r2SCAN meta-GGA predicts that Si$_8$C$_7$ (C222, no. 21) has a magnetic moment per atom of 0.0 μB/atom.
r2SCAN meta-GGA gives BaPbHf$_2$(BO$_3$)$_4$ (R32, no. 155) a magnetic moment per atom of 0.0 μB/atom.
r2SCAN-L predicts that β1-NiZn (P4/mmm, no. 123) has a magnetic moment per atom of 0.0 μB/atom.
r2SCAN+rVV10 predicts that MoTe$_3$O$_9$ (P2$_1$, no. 4) has a magnetic moment per atom of 0.0 μB/atom.
r2SCAN meta-GGA predicts that Sc$_3$Rh$_4$Al intermetallic (P4/nmm, no. 129) has a magnetic moment per atom of 0.0 μB/atom.
r2SCAN+rVV10 gives orthorhombic HgBeTe2 (Pmc21) a magnetic moment per atom of 0.0 μB/atom.
r2SCAN meta-GGA gives the magnesium cadmium sulfide Mg$_4$CdS$_5$ (Cmc2$_1$, no. 36) a magnetic moment per atom of 0.0 μB/atom.
r2SCAN meta-GGA gives Ba3SnO (Imma) a magnetic moment per atom of 0.0 μB/atom.
r2SCAN meta-GGA gives the sodium calcium aluminum selenide NaCa$_2$AlSe$_4$ (Pmn2$_1$, no. 31) a magnetic moment per atom of 0.0 μB/atom.
r2SCAN meta-GGA gives Sc12Hf4N15 (Im-3m) a magnetic moment per atom of 0.0 μB/atom.
r2SCAN meta-GGA predicts that Hf4Zr6Rh9AuPb2Bi8 (P-4) has a magnetic moment per atom of 0.0 μB/atom.
r2SCAN+U gives the cesium thallium copper oxide CsTlCu$_2$O$_2$ (Imm2, no. 44) a magnetic moment per atom of 0.0 μB/atom.
r2SCAN+rVV10 gives NbSi$_2$AsP$_3$ (R3m, no. 160) (remark: the magnetic order is undecided) a magnetic moment per atom of 0.1 μB/atom.
r2SCAN meta-GGA gives the hafnium zirconium nitride HfZr$_2$N$_4$ (R$\bar{3}$m, no. 166) a magnetic moment per atom of 0.0 μB/atom.
r2SCAN meta-GGA predicts that Sb$_3$Te (R$\bar{3}$m, no. 166) has a magnetic moment per atom of 0.0 μB/atom.
OFR2 predicts that PaFeCo$_4$ intermetallic (P$\bar{6}$m2, no. 187) has a magnetic moment per atom of 1.1 μB/atom.
r2SCAN meta-GGA predicts that NiGa$_2$ intermetallic (Cmcm, no. 63) has a magnetic moment per atom of 0.0 μB/atom.
r2SCAN meta-GGA gives NaBa$_4$Be$_2$Zr$_2$B$_6$O$_{18}$Cl$_3$ (P4$_2$nm, no. 102) a magnetic moment per atom of 0.0 μB/atom.
r2SCAN+rVV10 predicts that MoOs3Al2 (P-3m1) has a magnetic moment per atom of 0.0 μB/atom.
HSEsol gives the magnesium beryllium arsenide MgBe$_2$As$_2$ (P$\bar{3}$m1, no. 164) a magnetic moment per atom of 0.0 μB/atom.
r2SCAN meta-GGA predicts that CoNi7B8 (Cmm2) has a magnetic moment per atom of 0.0 μB/atom.
r2SCAN meta-GGA predicts that the lanthanum cadmium scandium oxide LaCdScO$_4$ (Pnma, no. 62) has a magnetic moment per atom of 0.0 μB/atom.
DFT (PBEsol) gives the thorium tin boride Th$_5$Sn$_3$B (P6$_3$/mcm, no. 193) a magnetic moment per atom of 0.0 μB/atom.
r2SCAN meta-GGA predicts that the hafnium zirconium nitride Hf$_2$Zr$_3$N$_4$ (P$\bar{3}$m1, no. 164) has a magnetic moment per atom of 0.0 μB/atom.